HfZrO4 in Pc, point defect La(Hf), polar orthorhombic phase, Hf and Zr in alternate (001) planes, charge 0, spin 1/2, about C1 symmetry, nucleus: Zr with 7 O at 2.05 to 2.23 Å, 3.18 Å from the atom with the most spin; PBEsol on HSE06 geometries (remark: a lower, rearranged state exists; the defect's images may have set the spin's place); ⁹¹Zr nuclear quadrupole coupling constant (NQCC): 18.0 MHz; local spin population from Voronoi analysis: -0.005 electrons
monoclinic ZrO2 in P21/c, F on O's site next to a vacancy of O, charge 0, spin 1/2, on the O site with 4 Zr at a mean 2.21 Å and the O site with 3 Zr at a mean 2.09 Å, about C1 symmetry, nucleus: Zr with 7 O at 2.04 to 2.29 Å, 5.81 Å from the atom with the most spin; DD-PBE0 on HSE06 geometries (remark: not checked against measurements); ⁹¹Zr nuclear quadrupole coupling constant (NQCC): -24.0 MHz